Crystal & Space group & System & Functional & Remark & Result \\
\hline
orthorhombic Cu$_{3}$OCl & Cmme, orthorhombic & - & r2SCAN+D4 & - & volume 16 Å^3/atom \\
monoclinic PtIrOsMo & P2/m, monoclinic & - & LDA & - & bulk elastic modulus 368 GPa \\
SbB3N3F3 & P1 & - & HSE06 & - & calculated smallest direct band-gap energy E$_{g}$,dir 4.88 eV; bandgap calculated with spin–orbit coupling (SOC) 4.26 eV \\
hexagonal BeKSb & P6$_{3}$/mmc, hexagonal & - & HSE06 & - & net magnetization 0.0 μB/atom \\
MgHg3Te4 & P-43m & interstitial H & r2SCAN+rVV10, against HSE06's band edges & - & formation energy of interstitial H⁺ with the Fermi level at the valence band maximum 1.04 eV \\
monoclinic SnHgCu$_{2}$Te$_{2}$S$_{2}$ & C2, monoclinic & - & HSE06 & - & calculated E$_{gap}$ 0.6 eV \\
tetragonal Pd$_{6}$Ac$_{2}$Si & P4mm, tetragonal & - & r2SCAN & - & modulus of rigidity 29 GPa; Young modulus 79 GPa \\
MgTaN2 & I41/amd & (100) surface & r2SCAN & - & work function 2.2 eV \\
cubic B$_{4}$AsP$_{3}$ & P$\bar{4}$3m, cubic & - & the study of doping limits (r2SCAN+rVV10, against HSE06's band edges) & - & depth of the n-type pinning level below the bottom of the conduction band -0.36 eV; VBM-referenced Fermi energy at the hole-doping limit -0.98 eV \\
Pt3Al & P4/mbm & (201) surface & r2SCAN & - & work function 5.1 eV \\
trigonal Be$_{3}$ZnTe$_{4}$ & P3m1, trigonal & neutral vacancy on the Zn sublattice, Zn-rich & r2SCAN+rVV10 & - & energy of formation 1.2 eV \\
rhombohedral WNd$_{3}$Tl$_{3}$O$_{12}$ & R3, rhombohedral & - & r2SCAN & 4f moments left out & net magnetization 0.0 μB/atom \\
Co12Zn3InN3 & R-3m & - & r2SCAN & - & volume 11 Å^3/atom \\
tetragonal Mg$_{2}$TeSe & I$\bar{4}$2d, tetragonal & - & r2SCAN & - & volume 30 Å^3/atom \\
rhombohedral Ge$_{5}$O$_{25}$As$_{6}$ & R$\bar{3}$, rhombohedral & (11$\bar{2}$0) facet & HSE06, with the vacuum from r2SCAN+rVV10 & - & HSE06 electron affinity of the most stable surface 6.51 eV \\
orthorhombic HfAsN & Cmcm, orthorhombic & (061) facet & r2SCAN & - & E$_{surf}$ 1.0 J/m² \\